First-principles data

MoCl5 adsorbed on fluorinated monoclinic ZrO2(-111), with 18.0 F per nm², coverage 0.75 per nm², intact by rev-vdW-DF2//r²SCAN+rVV10 (remark: not checked against measurements; the surface is metastable, as it has a lower form; a bond of the surface opens) => energy of adsorption, negative when adsorption is favorable -0.52 eV
a-Ga$_2$O$_3$, metal with a share of the trapped electrons at an O vacancy (charge 0) by r²SCAN ΔSCF (remark: not checked against measurements; a learned potential made the glass; some sites include a lasting rearrangement of the glass) => average Ga 2p chemical shift at 33 gallium sites from the mean gallium binding energy in the defect-free film -0.29 eV, lower end of the range of Ga 2p binding-energy shifts ΔE$_b$ at 33 Ga sites (zero at the Ga mean of the film without defects) -0.96 eV, maximum ΔE$_B$(Ga 2p) over 33 Ga-occupied sites, referenced to the mean for Ga in the defect-free film 0.24 eV, 1-standard-deviation spread of the Ga 2p XPS chemical shift over the 33 sites at which that atom is gallium 0.31 eV, average Ga 2p chemical shift for gallium bonded to 3 O (22 sites, relative to the mean gallium binding energy in the defect-free film) -0.23 eV, average Ga 2p chemical shift for gallium bonded to 4 O (10 sites, relative to the mean gallium binding energy in the defect-free film) -0.38 eV
silicon (100) surface in the 2×1 reconstruction with one fluorine atom bonded to each dimer atom, N atom (in N2, which has no bond to the surface; bonded to N; one of 2 alike) of reacted N2O (split into N2 (with no bond to the surface) and O (on Si)), θ = 0.85 nm⁻² by r²SCAN ΔSCF on r²SCAN+rVV10 geometries (remark: other products may be lower; less sure, as electrons probably drifted into a level that the hole pulls down) => binding energy E$_b$ of the nitrogen 1s level with respect to the vacuum level of the surface without adsorbates (calibrated to one measured line) 408.38 eV
wurtzite BeO (P63mc), C on Be's site, charge +2 by PBEsol => C–O distance to the 4 nearest O neighbors 1.43 Å, force constant k of the C–O stretch (4 nearest O atoms) 9.0 eV/Å²